First-principles data

Calculations on C6H4ClNO (#4) (ε_biax = +2% in the (100) plane, all other strains zero) with mTASK (remark: doubtful) yield an effective mass of electrons of 5.32 m_0.
With DFT (PBEsol), we obtain for Mn3FePt2 (P4/mmm) a density ρ of 13.02 g/cc, a mean NN distance of 2.537 angstrom, a lattice parameter along the a axis of 2.802 angstrom, a c-axis length of 9.923 angstrom and a mean Pt-site bond distance (CN = 14) of 2.812 angstrom.